Task: estimate the LDA result for CrNi₃Zn₂ (P4/mmm) (in the unit cell of MoNi₃Zn₂).
Answer: density of states within about 0.2 eV of the Fermi level 0.749 states/eV per atom

Q: What does SevenNet-0 (machine-learned potential) give for BaSr₅SSe₃Te₂ (Cm) (-0.8% strain applied along the [100] axis)?
A: The volume is 33.8 Å³/atom.

Task: estimate the PBEsol result for beta-TaNO (P21/c) (-0.8% biaxial strain in the (010) plane).
Answer: static permittivity 26.1

Q: What does HSE06 give for Ti₃Ru₃IrRh₂Al₃ (Imm2)?
A: The energy of formation is -1.26 eV/atom.